Calculated properties

At the r²SCAN+rVV10 level, CaRhCoP₂ [I4̄m2] (+3% [110]/[001] shear strain) shows a magnetic moment of 0.24 μB/atom.

According to LDA (VWN), Er₃InC [Pm3̄m] (at the lattice parameters of Er₃InO) has a magnetic moment of 1.70 μB/atom.